Calculated properties

| Crystal | Symmetry | Case | Method | Remark | Result |
|---|---|---|---|---|---|
| hydroxylated α-Al2O3(0001) surface with 15.3 bridging OH groups per nm² | - | band of the bend of OH bonded to two Al and Mo (one mode per cell) at the reacting site before the step O-H* + (O)2MoF4* → (O)3MoF3* + HF (earlier: MoF6 binds at O-H and loses F as HF, then the grafted group loses F as HF to another O-H), cell area 1.4 nm² | rev-vdW-DF2 | such values missed their lab check in r2SCAN+rVV10; less sure, as it couples to atoms that were held | ν̃_harm 664 cm⁻¹ |
| clean Si(001)-2×1 | - | band of the antisymmetric Ge-Si stretch of Si bonded to two Cl and two Ge (mixed with the skeletal bend at Si bonded to two Cl and two Ge; one mode per cell) at the reacting site after the step SiCl2(g) → SiCl2* (at neighbouring atoms of two dimers in one row (bare Ge and bare Ge)), 2.4 nm² cell | DFT-PBEsol | the product may have lower forms | ν̃_harm 317 cm⁻¹ |
| bare Ru(0001) | - | band of the skeletal bend at CH2 bonded to C and two Ru (mixed with the symmetric Ru-C stretch of CH2 bonded to C and two Ru; one mode per cell) at the reacting site after the step Et* → CH2=CH2* + H* (earlier: Et is adsorbed alone), 1.0 nm² cell | rev-vdW-DF2 | such values missed their lab check in r2SCAN+rVV10; the product may have lower forms | ν̃_harm 444 cm⁻¹ |
| adsorbate-free Ir(111) | - | band of the antisymmetric N-C stretch of CH3 bonded to N (mixed with the rock of CH3 bonded to N; the 3rd highest in wavenumber of 3 such; 3 modes per cell) at the reacting site after the step Ti(NMe2)4 → Ti(NMe2)3* + NMe2*, cell area 1.0 nm² | DFT-PBEsol | such values missed their lab check in r2SCAN+rVV10; the product may have lower forms | intensity-weighted band center in the harmonic approximation 999 cm⁻¹ |
| α-cristobalite SiO2(101) with 4.9 single silanols per nm² | - | band of the Hf-Cl stretch of Cl bonded to Hf (one mode per cell) at the reacting site after the step Zn-O-H* + HfCl4 → Zn-O-HfCl3* + HCl (earlier: ZnMe2 binds at O-H and loses Me as CH4, then H2O replaces the grafted group's Me with OH, releasing CH4), 1.6 nm² cell | DFT-PBEsol | such values missed their lab check in r2SCAN+rVV10; the product may have lower forms; less sure, as it couples to atoms that were held | ν̃_harm 345 cm⁻¹ |
| HfO2 | Pca21 | F on O's site next to interstitial H, charge -2, at a 3-fold site of O, C1 symmetry, local vibrational mode: the 2nd highest of 3 | DFT-r2SCAN | - | ν_harm 1323 cm⁻¹; vibrational wavenumber in the harmonic approximation using a cell with 96 sites and a single k point 1330 cm⁻¹; harmonic frequency with the defect's H replaced by D 954 cm⁻¹ |
| AlN(10-10), with one OH on each top Al and one H on each top N | - | band of the symmetric C-H stretch of CH3 bonded to N (5 modes per cell) at the reacting site after the step O-H* + Hf(NMe2)4 → O-Hf(NMe2)3* + HNMe2, 0.9 nm² cell | r²SCAN+rVV10 | noisy force constants; the product may have lower forms | intensity-weighted band center in the harmonic approximation 2906 cm⁻¹; anharmonic wavenumber ν̃_anh (Morse approximation) 2771 cm⁻¹; ω_harm (D in place of H) 2089 cm⁻¹ |
| SH/H-terminated Ge(100)-(2×1) (one of each per dimer, all SH on the same side of the dimer row) | - | band of the Ge-S stretch of SH bonded to Ge and Hf (one mode per cell) at the reacting site after the step S-H* + HfCl4 → S-HfCl3* + HCl, cell area 1.3 nm² | rev-vdW-DF2 | the product may have lower forms | ν̃_harm 294 cm⁻¹ |
| diamond(111), with one H on each top C atom | - | gain peak (mostly the rock of CH3 bonded to N; the highest in wavenumber of 3 such) in the infrared difference spectrum (after less before, reacting groups only, field normal to the surface, 20 cm-1 line width) of the step C-H* + Hf(NMe2)4 → C-Hf(NMe2)3* + HNMe2, 0.9 nm² cell | r²SCAN+rVV10 | the product may have lower forms | ν̃_harm 1274 cm⁻¹ |
| bare GaN(10-10) | - | band of the antisymmetric Ga-N stretch of N bonded to three Ga and Hf (the 3rd highest in wavenumber of 3 such; one mode per cell) at the reacting site after the step HfCl4 → HfCl3* + Cl*, 1.0 nm² cell | DFT-PBEsol | the product may have lower forms; less sure, as it couples to atoms that were held | ν̃_harm 537 cm⁻¹ |
| amorphous InGaZnO4 with 6.9 OH per nm² | - | band of the antisymmetric Zn-O stretch of O bonded to Al and two Zn (mixed with the skeletal bend at Al bonded to two Cl and two O; one mode per cell) at the reacting site before the step O-H* + O-AlCl2* → (O)2AlCl* + HCl (earlier: AlCl3 monomer binds at O-H and loses Cl as HCl), 1.2 nm² cell | r²SCAN+rVV10 | such values missed their lab check in r2SCAN+rVV10; one small patch, and a learned potential made the glass; other bonds also changed, which the equation doesn't show | ν̃_harm 472 cm⁻¹; ω_harm (D in place of H) 474 cm⁻¹ |
| 4H-SiC | P63mc, hexagonal | O_i–F_C pair, 4H polytype, charge 0, Cs symmetry, local vibrational mode: the only one, an asymmetric Si-O-Si stretch | HSE06 at r²SCAN's lattice | may lie within the host's longitudinal optical band | vibrational wavenumber in the harmonic approximation using a cell with 96 sites and a single k point 1019 cm⁻¹ |
| adsorbate-free Mo(110) | - | band of the symmetric Mo-Si stretch of SiH bonded to four Mo (one mode per cell) at the reacting site before the step SiH2* → SiH* + H* (earlier: SiH4 dissociates at its bond to H, then the fragment gives H to the face), cell area 1.1 nm² | DFT-PBEsol | such values missed their lab check in r2SCAN+rVV10 | ν̃_harm 377 cm⁻¹ |
| wurtzite ZnO | P63mc | Al on Zn's site next to Na on Zn's site, charge 0, C1 symmetry, local vibrational mode: the 2nd highest of 7, mainly a stretch of O-Al | DFT-r2SCAN | its lab check passed, but had no case like this | ν_harm 692 cm⁻¹; harmonic wavenumber after ¹⁶O → ¹⁸O isotopic substitution of one oxygen atom 1.79 Å from the defect's aluminum 683 cm⁻¹ |
| hexagonal La2O3(0001) hydroxylated to 10.0 OH groups per nm² | - | band of the bend of OH bonded to three La (the 3rd highest in wavenumber of 3 such; 2 modes per cell) at the reacting site after the step O-HfCl3* + H2O → O-HfCl2(OH)* + HCl (earlier: HfCl4 binds at O-H and loses Cl as HCl), cell area 1.2 nm² | rev-vdW-DF2 | such values missed their lab check in r2SCAN+rVV10; one of several forms of this termination; the product may have lower forms; less sure, as it couples to atoms that were held | intensity-weighted band center in the harmonic approximation 595 cm⁻¹ |
| β-Si3N4(0001) with NH2 and NH coverages of 6.0 and 6.0 nm⁻² | - | band of the antisymmetric N-H stretch of weakly hydrogen-bonded NH2 bonded to Si (one mode per cell) at the reacting site after the step N-H* + Hf(NMe2)4 → N-Hf(NMe2)3* + HNMe2, cell area 1.5 nm² | DFT-PBEsol | such values missed their lab check in r2SCAN+rVV10; the product may have lower forms | ν̃_harm 3503 cm⁻¹ |